{"compound": "Ga3PAsSb", "space_group": "Cm", "method": "MACE-MPA-0 (machine-learned potential)", "volume [Å³ per atom]": 24.4}
{"compound": "MgCdZn2O4", "space_group": "P3m1", "system": "-3% uniaxial strain along [1-100]", "method": "CHGNet 0.3.0 (machine-learned potential)", "energy relative to the unstrained cell [meV/atom]": 2.843, "uniaxial stress, positive in tension [GPa]": -2.097}
{"compound": "rhombohedral Bi2FeAlO6", "space_group": "R3, no. 146", "system": "+2.25% shear strain between [1-100] and [0001]", "method": "SCAN", "net magnetic moment [μB per atom]": 0.50}
{"compound": "cubic PtCoGe", "space_group": "F-43m, no. 216", "method": "PET-OMat-S (machine-learned potential)", "remark": "without LO-TO splitting", "highest zone-center phonon frequency [cm⁻¹]": 245}